According to PBEsol, the Cu_n cluster (n = 2) adsorbed on a 1T-phase PtSe2 monolayer (most stable structure located, not reacted with the substrate) (remark: the same calculation in r2SCAN+rVV10 missed its lab check) has an energy per atom to break the cluster up completely into isolated adatoms on the surface of 0.14 eV, an E_detach (one atom to an isolated adatom) of 0.28 eV, an E/atom above the bulk metal of 1.77 eV and a per-atom atomisation energy of the adsorbed cluster into gas-phase atoms, leaving the clean slab of 2.30 eV.
According to r²SCAN+rVV10, HNEt2 adsorbed on a free monolayer of MoS2 (non-dissociative adsorption, θ = 0.72 nm⁻²) (remark: not checked against measurements) has an adsorption energy, defined as E(adsorbate/surface) − E(surface) − E(free adsorbate) of -0.45 eV.
According to DD-PBE0 on HSE06 geometries, a pair made of a Si vacancy and F at the C position in 4H-CSi (4H polytype, charge +1, spin 1, on the hexagonal site of Si and the quasi-cubic site of C, about Cs symmetry, nucleus: Si with 4 C at 1.83 to 1.90 Å, 1.83 Å from the atom with the most spin, mean of 2 alike, the higher in isotropic coupling's size of 2 such) has a ∫(ρ↑ − ρ↓) dV over the atom's Voronoi cell of 0.012 electrons.
According to DD-PBE0 on HSE06 geometries, an O vacancy in bixbyite O3Y2 (charge +1, spin 1/2, about C1 symmetry, nucleus: Y with 5 O at 2.17 to 2.27 Å, 4.23 Å from the atom with the most spin) (remark: hardly checked against measurements for such a metal; the orbital term is left out, and may be large; the isotropic part lacks core polarization) has an isotropic hyperfine constant a of yttrium-89 of -42.5 MHz and an axial component b of the ⁸⁹Y hyperfine tensor (where A∥ = a + 2b) of -5.36 MHz.
According to PBEsol ΔSCF on r²SCAN+rVV10 geometries, a C atom (bonded to O and Mo; C-O 1.14 Å, C-Mo 2.07 Å; one of 3 alike) of intact adsorbed Mo(CO)6 on bare Si(100), with buckled dimers (p(2×2)) (coverage 0.85 per nm²) (remark: its lab check passed, but had no case like this; at best metastable, as a reacted form is lower; less sure, as electrons probably drifted into a level that the hole pulls down) has a C 1s binding energy (referenced to the vacuum level of the adsorbate-free surface, calibrated to one measured line) of 292.07 eV.
At the r2SCAN level, an O atom (bonded to 1 In, 1 Ga and 1 Zn; 3.11 Å from the defect) at an O vacancy holding two H (charge +2; as one H on metal and a hydroxyl; the missing O was bonded to 3 In; nearest metals In at 2.0 Å, In at 2.1 Å, In at 2.3 Å, Zn at 3.1 Å and In at 3.2 Å) in InGaZnO4 in the amorphous state (remark: such values missed their lab check; a learned potential made the glass) shows a ¹⁷O QCC (C_Q) of 4.51 MHz and an asymmetry parameter of the nuclear quadrupole interaction of 0.55.
According to scalar-relativistic r²SCAN, the sulfur–tellurium neutral-atom pair in isolation (lowest-energy electronic solution found, interaction potential in units of the bare nucleus–nucleus Coulomb energy) (remark: not checked against measurements) has a φ(r = 2.2 Å) of -0.000703.
According to transition-state theory on RPBE//r²SCAN+rVV10, the etch step *Al + *OH + HF(g) → *Al-F + H2O(g) (HF turning OH into H2O) on hydroxylated α-Al2O3(0001), with 5.1 terminal OH and 5.1 bridging OH per nm² (1.37 nm² surface cell) (remark: not checked against measurements; the products lie above the transition state) has a lg(k/s⁻¹) at 25 °C, reactant already adsorbed of 8.9, a lg(k/s⁻¹) at 250 °C, reactant already adsorbed of 10.4 and a lg(k/s⁻¹) at 600 °C, reactant already adsorbed of 11.2.
According to rev-vdW-DF2, the elementary step C2H5* + * → C2H4* + H* on Mo3Si(110) with Si termination (remark: not checked against measurements) has a ΔE_r (each adsorbed species calculated separately) of 0.70 eV.
According to PBE0-D3(BJ)//ωB97X-D3(BJ), gaseous MoF3(NH2) (name: amidotrifluoromolybdenum) (remark: not checked against measurements) has a vertical ionization energy of 8.73 eV, an IE_ad of 8.11 eV, a VEA of 0.46 eV, an adiabatic electron affinity (AEA) of 1.48 eV and a vertical detachment energy of the anion of 2.54 eV.
According to LAK ΔSCF on r²SCAN geometries, the nearest metal to an H on metal at an O vacancy holding one H (charge -1; with two electrons trapped on metals) in non-crystalline In–Ga–Zn oxide with [In]:[Ga]:[Zn] = 1:3:2 (remark: not checked against measurements; a learned potential made the glass; some sites may ionize in a larger cell; some sites include a lasting rearrangement of the glass; most sites are probably less stable than at charge +1) has a Ga 2p binding energy shift scatter (1σ, 10 sites where the selected atom is Ga) of 0.22 eV.
According to harmonic transition-state theory on optB88-vdW//rev-vdW-DF2, RuOF* → RuO* + F* on Ru(0001) precovered with 13.8 Zn/nm² (surface cell area 1.02 nm²) (remark: the same calculation in rev-vdW-DF2 missed its lab check on clean surfaces' barriers) has a log10 of the forward rate constant in s⁻¹ at 200 °C of 11.2, a log10 of the forward rate constant in s⁻¹ at 300 °C of 11.5 and a log10 of the forward rate constant in s⁻¹ at 400 °C of 11.7.
At the HSE06 level, a pair made of Si at the Hf position and C at the O position in baddeleyite-type HfO2 (ground-state configuration in each charge state) (remark: not checked against measurements) shows a change in charged-state formation energy at E_F = VBM, q = -2, hydrostatic ΔV/V = -1.5% of 120 meV, a change in charged-state formation energy at E_F = VBM, q = -2, hydrostatic ΔV/V = +1.5% of -75 meV, a formation energy at -2% (001) biaxial strain relative to the unstrained crystal, charge state -2, Fermi level at the valence band maximum of 167 meV, a formation energy at +2% (001) biaxial strain relative to the unstrained crystal, charge state -2, Fermi level at the valence band maximum of -146 meV, a formation energy relative to the unstrained crystal at -1% strain under [100] uniaxial stress, charge -2, Fermi energy at the valence band edge of 173 meV and a formation energy relative to the unstrained crystal at +1% strain under [100] uniaxial stress, charge -2, Fermi energy at the valence band edge of -170 meV.
At the ωB97X-D3(BJ) level, the product complex of the gas-phase reaction Ru(C2H5)Cp(CO)2 + SiCl(OSiH3)3 → RuCpCl(CO)2 + Si(OSiH3)3(CH2CH3) (singlet; second reactant: a molecular model of a chloride; surface modeled: silica) shows a r(Si–C) for the bond made in the reaction of 1.84 Å and a Mayer bond order (MBO) of the Si–C bond created during the reaction of 1.16.
According to HSE06, a pair made of H in an interstitial position and a Ga vacancy in GaN (charge -1, spin 1/2, about C1 symmetry, nucleus: N with 3 Ga at 1.93 to 1.94 Å, with the most spin) has a l = 1 component of the spin population in the atom's PAW sphere of 0.537 electrons.
According to r²SCAN+rVV10, aniline adsorbed on bare β-Mo2N(001) (non-dissociative adsorption, θ = 0.69 nm⁻²) (remark: the surface is metastable, as it has a lower form) has a shortest adsorbate–surface C–Mo distance of 2.24 Å and a largest adsorption-induced change in C-C bond length of 0.105 Å.
At the r2SCAN level, the Σ83 (735)[11-2] symmetric tilt grain boundary in fluorite CoSi2 (remark: not checked against measurements; may depend on the cell's size) shows a specific grain boundary energy of 1.216 J/m² and an area-normalized excess volume of 0.11 Å.
At the B3LYP-D4/C-PCM level, Si-Ge bond breaking by H2O in the water-solvated SiH2(OH)-GeH3 cluster model of SiGe (3 additional explicit water molecules, pure water, associative mechanism) (remark: this method missed its lab check; ωB97M-V's barriers for Ge and SiGe are far above those from measured etch rates) shows a Gibbs free energy at 25 °C of the upper point relative to the lower point (points taken from the ωB97M-V barrier) of 99.2 kJ/mol.
At the ωB97M-V//ωB97X-D3(BJ) level, the gas-phase dissociative electron attachment e⁻ + SiPhF2 → SiPhF + F⁻ (remark: not checked against measurements) shows a thermochemical threshold at 0 K of 1.54 eV.
At the HSE06-D3(BJ)//r²SCAN+rVV10 with a CCSD(T) cluster correction level, the reaction O-H* + GeMe4 → O-GeMe3* + CH4 (first ligand exchange) on α-cristobalite SiO2(101) with 4.9 single silanols per nm² (1.63 nm² cell) (remark: r2SCAN+rVV10 missed its lab check on barriers) shows an E(TS) − E(adsorbed reactants) of 1.87 eV, a saddle-point energy relative to the reactant asymptote of 1.36 eV, a back-reaction barrier from the surface-bound products of 2.74 eV and an overall kinetic barrier (largest E_later − E_earlier over all pairs of states, counting desorption) of 1.87 eV.
At the PBEsol level, Ca randomly substituted for Si in CaSi2 (R-3m, rhombohedral) (c = 6.1/100 per lattice site, or 9% relative to Si sites only) (remark: the lattice partly rebuilt itself on relaxing; a cell changed shape, which a film might not allow) shows an atomic RMSD from ideal lattice sites of 0.58 Å and a largest principal strain against the perfect crystal at equal volume (in any cell, uncertain by up to 2 points) of 3.5 %.
At the r²SCAN on HSE06 geometries level, interstitial N in HfZrO4 (Pc) (polar orthorhombic phase, Hf and Zr in alternate (001) planes, charge 0, spin 1/2, about C1 symmetry, nucleus: O with 2 Zr at 2.01 to 2.22 Å and 1 Hf at 2.14 Å, 2.53 Å from the atom with the most spin) (remark: the sign means little, as η is near 1) shows a ¹⁷O quadrupolar coupling constant C_Q of 1.43 MHz.
According to r²SCAN+rVV10, Pd_3 on NH-terminated TiN(111), NH filling every site of the next N layer (lowest-energy flat-lying configuration) (remark: a lower flat form between the capping groups may have been missed; an idealized termination) has a shortest Pd-Pd distance in the cluster of 2.52 Å, a shortest bond length to surface H of 1.93 Å, a total Bader charge of the cluster of -0.36 e, a net Hirshfeld spin moment of the cluster of 1.2 Bohr magnetons and a cluster–support adhesion energy, E_adh (gas-phase cluster fixed in the adsorbed geometry as reference, positive for binding) of 2.00 eV.
At the r2SCAN level, Co_Rh at the (111) CTB in Rh (Fm-3m, cubic) (remark: this method missed its lab check) shows a Δγ per 1% of sites (dilute random solution estimate) of -4.0 mJ/m².
At the PBEsol level, randomly placed Ru atoms on Rh sites in RhAl (Pm-3m) (6.1 per 100 lattice sites, or 12% of the Rh sites) shows a minimum interatomic distance r_min for Ru-Ru pairs of 3.00 Å, a shortest Ru–Rh distance of 2.97 Å, a shortest Ru–Al distance of 2.52 Å, a minimum interatomic distance r_min for Rh-Rh pairs of 2.94 Å, a shortest Rh–Al distance of 2.54 Å and a minimum interatomic distance r_min for Al-Al pairs of 2.87 Å.
According to PBEsol, GaPd (P2_13, cubic) (after r2SCAN structural relaxation) has a ballistic conductance per unit area across the (001) plane of 0.462 ×10¹⁵ S/m², a ballistic conductance per unit area across the (110) plane of 0.441 ×10¹⁵ S/m² and a ballistic conductance per unit area across the (111) plane of 0.462 ×10¹⁵ S/m².
At the r²SCAN+rVV10 level, a top Ga atom (originally bonded to 3 F and 2 O) carrying 2 tfac (the surface has 2 F fewer; tfac = trifluoroacetylacetonate) on fluorinated beta-Ga2O3(010), 11.6 F/nm² (1.37 nm² surface cell) (remark: a state may be metastable; the surface is metastable, as it has a lower form) shows a Bader charge on Ga of 2.10 e, a total Bader charge of the ligands of -1.25 e, a Ga atom outward displacement of 0.13 Å, a shortest gallium–surface bond length of 1.87 Å and a residual coordination number of the Ga atom to the surface of 3.
At the PBE0-D3(BJ) level, the gas-phase reaction Si(OiPr)4 + HF → SiF(OiPr)3 + iPrOH (remark: not checked against measurements) shows a reaction enthalpy at 298 K of -29.8 kJ/mol and a ΔS of reaction at T = 298 K and p = 1 bar of 60 J/(mol K).
According to r²SCAN-D4/SMD//B3LYP-D4, the aqueous oxidation of the Ge-Si bond of Ge(SiH3)(OH)2-SiH3 (a cluster model of SiGe) by H2O2 (1 further explicit water, etchant at 1 mol/L, multistep oxidation) (remark: this method missed its lab check) has a free energy of the pre-reaction complex with respect to the isolated reactants at 25 °C of 15.9 kJ/mol, a ΔG‡(TS1) relative to separated reactants (Si–O formation + 2 H transfers, 25 °C) of 72.6 kJ/mol, a free energy of INT1 (bond still intact) relative to isolated reactants at 25 °C of 79.7 kJ/mol, a ΔG(isolated reactants → transition state 2) for cleavage of the Ge–Si bond at 25 °C of 89.8 kJ/mol, a G_rel of Int2 (bond cleaved without replacement, T = 25 °C, isolated reactants as zero) of 39.7 kJ/mol and a Gibbs energy of the third transition state relative to the separated reactants (Ge-O forms, O-O breaks and 2 H transfers, 25 °C) of 54.6 kJ/mol.
According to PBE0-D3(BJ)//ωB97X-D3(BJ), the gas-phase dissociative ionization e⁻ + TiCl4(PMe3) → TiCl3(PMe3)⁺ + Cl + 2 e⁻ (remark: not checked against measurements) has a thermochemical threshold at 0 K of 10.09 eV.
According to HSE06, F in an interstitial position in c-BN (in the lowest-lying minimum on its diffusion path) (remark: depends on the cell's size; not checked against measurements) has an algebraically smallest eigenvalue of P_ij, the elastic dipole tensor, in the +1 charge state with E_F at the valence-band edge (positive if the crystal expands) of 9.5 eV, an intermediate principal value of the elastic dipole tensor (positive = expansive) for charge state +1, Fermi level at the VBM of 12.2 eV and a largest principal value of the elastic dipole tensor in charge state +1 with the Fermi level at the VBM (positive for lattice expansion) of 56.0 eV.
According to r2SCAN, interstitial C paired with Ti substituting for Mo in Mo (Im-3m, cubic) (108-site supercell, pair separation 1.93 Å, 4 common host neighbors, C coordinated by 5 Mo) (remark: not checked against measurements; the interaction reaches far, so further shells and periodic images may matter) has a binding energy E_b (positive values indicate an attractive interaction) of 0.308 eV.